DFT results

hexagonal Li3P, (11-20) slab, 10.6 Å thick / r²SCAN (remark: doubtful: it includes the strain energy of another functional's geometry) / surface formation energy 0.80 J/m2
PtSn4 [#68], (001) slab, 13.1 Å thick / PET-OMat-S (machine-learned potential) / surface formation energy 0.54 J/m2
thenardite (Na2SO4) [Fddd], F substituting for O, 1 in 16 / r²SCAN / net μ_spin per cell 1 μB / largest local spin magnetic moment μ_spin 0.137 μB
NbAsO5 [P4/nmm], Ge substituting for As, 1 in 4 / GGA-PBEsol / substitution energy 0.40 eV
Ti4Nb3Al9 [#123] / LAK / DOS within ~0.4 eV of EF 0.551 states/eV per atom
SnGeO4 [#65], (010) slab, 9.8 Å thick / LDA (remark: doubtful: it includes the strain energy of another functional's geometry) / surface formation energy 1.42 J/m2
ZrSnSi2O8 [P1] / GGA-PBE / E_form -2.52 eV atom⁻¹
YNbO4 [#13], (001) slab, 10.5 Å thick / GGA-PBEsol / calculated electronic band gap 3.48 eV [lab value: bulk YNbO4 (C2/c): band gap 4.1 eV]
ScHfSi [#194], neutral Hf vacancy, 36-atom supercell, elemental reference states / LDA (remark: doubtful: it includes the strain energy of another functional's geometry) / E_f 0.34 eV
NaSrAs [#189], (10-10) slab, 13.5 Å thick / PBE0@PBE / calculated minimum vertical band gap 1.692 eV
In4P3Sb [P-43m] / LDA / calculated electronic gap between occupied and empty levels 0.000 eV
ScInO3 [#148] / LDA / average electron effective mass 0.43 mₑ
hcp Hf, (10-10) slab, 21.9 Å thick / LDA / electron work function 4.12 eV [lab value: Hf (P63/mmc): work function 3.6 eV (thermionic)]
SrGa2Al2 [#44] / PET-OMAD-S (machine-learned potential) (remark: without LO-TO splitting) / top zone-centre optical mode 318 cm^-1
GeSiO4 [#14], (010) slab, 10.9 Å thick / r2SCAN+D3(BJ)-ATM / CBM depth below vacuum 4.98 eV
AgSe [#216], (110) slab, 14.8 Å thick / GGA-PBE / DOS within ~0.2 eV of EF 0.962 states/eV per atom
CaHCl [#194], (11-20) slab, 7.7 Å thick / HSE06@PBE / CBM depth below vacuum 1.14 eV
PtPdSi [I-4m2] / r²SCAN (remark: doubtful) / DOS within ~0.2 eV of EF 0.428 states/eV per atom / Fermi-surface average of vF 6.967 10⁵ m/s
WC-type MoN [P-6m2], (11-20) surface, 8.5 Å film / LDA (remark: doubtful: it includes the strain energy of another functional's geometry) / surface formation energy 2.45 J/m2
half-Heusler LiZnAs [#216] / LDA (remark: doubtful) / static relative permittivity 17.7 [lab value: static permittivity 10 (zincblende)]
Ga3AlP3As [R3m], (11-20) surface, 3.9 Å film / SevenNet-0 (machine-learned potential) / surface formation energy 0.55 J/m2
EuGaAl2As [#156], Si substituting for Al (7-fold site), on 1 of 12 sublattice sites / GGA-PBEsol (remark: doubtful) / DOS within ~0.4 eV of EF 0.790 states/eV per atom / spin polarization near the Fermi level 64.12 %
WMoS2Se2 [#156], Sb substituting for Se (next to 3 W), on 1 of 8 sublattice sites / GGA-PBEsol (remark: doubtful) / net μ_spin per cell 0.000 μB / largest local spin magnetic moment μ_spin 0.000 μB
PdAg2 [Immm], (001) surface, 4.3 Å film / GGA-PBE / calculated electronic band gap 0.00 eV
Ru2Rh [#63], (001) slab, 10.7 Å thick / GGA-PBEsol / surface formation energy 2.89 J/m2
SrCa2F6 [Immm], (110) surface, 6.5 Å film / HSE06@PBE / ionization energy 9.62 eV
NaCl-type SrSe, (110) slab, 13.2 Å thick / GGA-PBEsol / surface formation energy 0.79 J/m2
Ti3IrSi4 [#6], neutral Si-on-Ir antisite defect, 32-atom supercell / LDA / DOS within ~0.4 eV of EF 0.569 states/eV per atom
WC-type TaC / r2SCAN+SOC (remark: doubtful: it includes the strain energy of another functional's geometry) / E_form -0.30 eV atom⁻¹ [lab value: TaC (phase not stated): formation enthalpy -144.1 kJ/mol, or -0.7467 eV/atom (single crystal, 298.15 K, extrapolated to x = 1 from TaC_x data, oxygen bomb calorimetry)]
Mg3BrCl5, atomically thin sheet / PW91 / E_form -1.90 eV atom⁻¹
In3Ga2Al3P7N [Cm] / r²SCAN (remark: doubtful: it includes the strain energy of another functional's geometry) / ΔE_mix vs. Cm In3Ga2Al3P8 and Cm In3Ga2Al3N8 91.25 meV atom⁻¹
Si4N4SeO [#8], neutral interstitial N, 30-atom supercell, elemental reference states / SevenNet-0+D3(BJ) (machine-learned potential) / E_f 3.38 eV